{"compound": "cubic methane (CH4)", "space_group": "#217", "system": "at p = 1.5 GPa", "method": "HSE06+D3", "remark": "doubtful: the pseudopotential, basis or grid may have caused an error", "density [g/cm³]": 0.699}
{"compound": "orthorhombic Cs3Au2Br", "space_group": "#71", "system": "at p = 4 GPa", "method": "hybrid DFT (HSE06)", "volume [Å³ per atom]": 38.2}
{"compound": "cubic Nb3W", "space_group": "#223", "system": "+2.25% [001]/[110] shear strain", "method": "DFT (r2SCAN)", "mean distance to the nearest neighbour [Å]": 2.679, "shortest distance from Nb to its first shell of neighbours [Å]": 2.609, "longest distance from Nb to its first shell of neighbours [Å]": 3.221}
{"compound": "tetragonal La4SnSeS2", "space_group": "#119", "method": "hybrid DFT (HSE06)", "calculated band gap [eV]": 0.00}